Sc5NbCo6 (Immm) by r2SCAN → shear modulus 72.9 GPa, modulus of elasticity 181 GPa, lateral contraction ratio ν 0.24, mass per unit volume 6.07 g/cm^3, bulk modulus (K) 117 GPa, universal anisotropy 0.03
Hg₃Tb (P6₃/mmc) by r2SCAN → ħω_p 5.01 eV, Fermi velocity vF (rms) 7.07 ×10⁵ m/s, resistivity–mean free path product (ρλ) 14.5 ×10⁻¹⁶ Ω m², ħω_p,min 4.82 eV, ħω_p (max) 5.10 eV, product of resistivity and electron mean free path along the most favourable axis 14.1 ×10⁻¹⁶ Ω m²
Ca₄P₂Te (Fd-3m) by r²SCAN+rVV10 → heat of formation -1.43 eV/atom
CuAu6Sb (P4/mmm) by r2SCAN → CIELAB lightness 85, CIE a* 2, b* value 7, CIELAB chroma 7